When interstitial C in Ta3GaC (Cmcm) is calculated with DFT-r2SCAN, the single-atom carbon binding energy in the host is -1.43 eV, the lattice volume expansion due to a single carbon interstitial is 8.4 Å3 and the change in the cell's net magnetic moment due to a single carbon interstitial is 0.00 Bohr magnetons. We ran TASK on Cu2MoO5 (C2/m) and found that its theoretical TASK band gap indirectness (E_dir − E_g) is 0.08 eV. We ran PBE0 on K8Li8Pb7AlF48 (C2) and found that its D_calc is 3.85 g/cc and its energy relative to competing phases is 15 meV/atom. We ran DFT-r2SCAN on Y8Ir8Si4B (P-1) (no spin) and found that its formation energy per atom is -1.0 eV per atom. We ran r2SCAN, with faces that a learned potential relaxed and DFT didn't on Cu7GaAl4 (C2/m) and found that its 5 nm particle formation energy from slabs optimized with a machine learning potential rather than DFT is 0.009 eV per atom. When Li3BaIn9 (C2/m) is calculated with DFT-r2SCAN, the magnetic moment per atom is 0.0 Bohr magnetons per atom. When Ho4CdS2 (Cmcm) is calculated with DFT-r2SCAN, the D_calc is 8.17 g/cc, the energy relative to competing phases is 0 meV/atom and the N(E_F) is 0.64 per eV per atom. When In3AsSe3 (Cm) is calculated with HSEsol, the theoretical energy band gap is 0.8 eV. When Ba3Al2Sn2 (Immm) is calculated with DFT-PBEsol, the formation energy per atom is -0.5 eV per atom. When ScTaB3 (Cmcm) is calculated with DFT-r2SCAN, the B_0 is 241 GPa. When cinnabar (mercury(II) sulfide) is calculated with an optimally tuned hybrid with spin-orbit coupling, the theoretical energy band gap is 2.4 eV. When it is measured, the band gap is 2.1 eV (cinnabar (alpha), direct). When LuPdGa2 (Cmcm) is calculated with DFT-PBEsol, the B_0 is 115 GPa. When LiCa7V8O16 (C2/m) is calculated with DFT-HSE06, the magnetic moment per atom is 0.0 Bohr magnetons per atom. When a (0001)-oriented Ru3Ir surface (P6_3/mmc) (sites: 1) is calculated with RPA, on RPBE's structures, the adsorption energy of H2O in the random phase approximation is -0.50 eV, the adsorption energy of NH3 in the random phase approximation is -1.00 eV and the E_ads(H2O) − E_ads(NH3) (RPA) is 0.51 eV. We ran DFT-HSE06 on SrZrP2 (R-3m) and found that its theoretical energy band gap is 0.0 eV. We ran DFT-r2SCAN on Ca2MoO4 (Pbca) and found that its D_calc is 4.35 g/cc, its energy relative to competing phases is 65 meV/atom and its E_coh is 5.76 eV per atom. When Ga3AlO6 (Cm) is calculated with DFT-HSE06, the cell volume per atom is 10 Å³ per atom. We ran r2SCANh on Ag16HfSi7S24 (P1) and found that its cell volume per atom is 22 Å³ per atom. We ran DFT-r2SCAN on the (10-12) surface of Mg2VO3 (P-3m1) and found that its r2SCAN molecular adsorption energy of H2O is -0.72 eV. We ran DFT-r2SCAN on a (0001)-oriented Zr2FeNiSb2 surface (R3m) (without spin polarization) (remark: may be polar) and found that its E_surf is 1.8 J m⁻². When a (101)-oriented Nb2Pt surface (P4_2/mnm) is calculated with DFT-r2SCAN, the E_surf is 2.5 J m⁻². We ran DFT-PBEsol on PbZr2O2 (I4/mmm) and found that its cell volume per atom is 16 Å³ per atom. We ran the study of doping limits (r2SCAN+rVV10, against HSE06's band edges) on ordered Hg0.5Cd0.5Te (P-4m2) and found that its n-type pinning energy below the CBM is -0.30 eV, its Fermi-level limit for hole doping, measured upward from the top of the valence band is -0.21 eV and its min(n-type doping limit below CBM, p-type doping limit above VBM) is -0.30 eV. We ran DD-r2SCANH with spin-orbit coupling on CuCd2GaSe4 (Pmn2_1) and found that its theoretical energy band gap is 1.4 eV.